Simulation summary

InZn₃AgTe₅ (P1)
functional: DFT (r2SCAN)
hole conductivity effective mass (directional harmonic mean): 0.263 m_e
G_VRH: 19.72 GPa
polycrystalline Young's modulus (Hill): 51.72 GPa
polycrystalline Poisson's ratio ν (Hill average): 0.311
longitudinal acoustic velocity (polycrystalline average): 3.548 km/s

Rb₂SiGeH₆ (Pm)
functional: HISS
hole conductivity effective mass (directional harmonic mean): 1.034 m_e
G_VRH: 6.64 GPa
polycrystalline Young's modulus (Hill): 16.59 GPa
ω_max(Γ) of the simulation cell: 2006 cm^-1
ΔH_mix relative to RbSiH₃ (P21/m) and RbGeH₃ (P21/m): 0.200 meV/atom
polycrystalline Poisson's ratio ν (Hill average): 0.249

Ta₂CaK₂O₇ (I4/mmm)
functional: DFT (LDA)
hole conductivity effective mass (directional harmonic mean): 1.928 m_e

PtPb₃S₇Te (R3m)
functional: r2SCAN+rVV10
hole conductivity effective mass (directional harmonic mean): 1.416 m_e

In₂CdSiP₄ (I4̄2m)
functional: DFT (r2SCAN)
hole conductivity effective mass (directional harmonic mean): 0.346 m_e
ω_max(Γ) of the simulation cell: 454.5 cm^-1

HfTi2GeC4 (P3m1)
functional: EV93
remark: doubtful
hole conductivity effective mass (directional harmonic mean): 1.663 m_e

VAg₃SSe₃ (R3m)
functional: DFT (r2SCAN)
hole conductivity effective mass (directional harmonic mean): 0.668 m_e

OsNbSb (F4̄3m)
functional: DFT (r2SCAN)
hole conductivity effective mass (directional harmonic mean): 0.521 m_e